Computed values

beta-Ga2O3 in C2/m, #12, point defect Ta_Ga, defect with net charge +2 on a six-coordinate (octahedral) Ga site by r²SCAN -> on-site force constant of Ta (softest direction) 26.6 eV/Å², on-site force constant of Ta (intermediate direction) 31.5 eV/Å², on-site force constant of Ta (stiffest direction) 36.3 eV/Å²
aluminum nitride (AlN), point defect Ta_Al, q = +2 by HSE -> on-site force constant of Ta (softest direction) 36.3 eV/Å², on-site force constant of Ta (intermediate direction) 45.4 eV/Å², on-site force constant of Ta (stiffest direction) 45.4 eV/Å²